DFT results

formula; symmetry; system; functional; remark; result
zirconium molybdenum nitride (Zr3Mo3N4); R32; point defect Hf_Zr, 1 in 12; r2SCAN+rVV10+SOC; -; DOS within ~0.4 eV of E_F 0.473 states/eV per atom
Ba2Au4Zn3Ga; P-4m2; -; HSE12s; -; DOS within ~0.4 eV of E_F 0.411 states/eV per atom
intermetallic Sc2NiGa; P4/mmm; -; HSE; -; DOS within ~0.4 eV of E_F 0.437 states/eV per atom
CsCl-type cobalt monosilicide; -; point defect Ti_Co, 12.5% Ti; r2SCAN+rVV10; doubtful; "DOS within ~0.4 eV of E_F 0.446 states/eV per atom; near-E_F spin polarization -8.52 %; net spin magnetic moment per cell 3.635 Bohr magnetons; largest on-site spin moment 0.942 Bohr magnetons"
strontium titanium vanadium oxide (SrTiVO5); C2/c; -; GGA-PBEsol; -; "DOS within ~0.4 eV of E_F 0.402 states/eV per atom; near-E_F spin polarization 56.72 %"
Mg5GaSn; P4/mmm; neutral Mg vacancy (14-fold site), 28-atom cell; GGA-PBEsol; -; DOS within ~0.4 eV of E_F 0.296 states/eV per atom
strontium copper oxide (SrCu2O3); Cmmm; point defect F_O (3-fold site), 16.7% F; HSE; doubtful: it relaxed to a cell whose proportions differ from the given one's by over 8%; DOS within ~0.4 eV of E_F 0.205 states/eV per atom
Y2NbIr4Si3; P-4m2; -; GGA-PBEsol; -; DOS within ~0.4 eV of E_F 0.567 states/eV per atom